{"compound": "amorphous silicon nitride with excess silicon and 13 at.% incorporated H (SiN:H, simulated as Si₅₂N₅₆H₁₆)", "system": "reaction Si-N + HCl → Si-Cl + H-N of one molecule with one Si-N bond, at one 1.76 Å bond picked for a low product, with the attacked Si bonded to 1 H, 2 N and 1 Si, and the leaving N to 3 Si at angles of 119° and 125° to the bond", "method": "r2SCAN+rVV10", "remark": "the glass is a bond-switching model", "ΔE_ZPE (free gas + empty glass → pre-reactive complex) [eV]": 0.05, "zero-point energy correction to the reaction energy (relative to the free gas and the empty glass) [eV]": 0.16}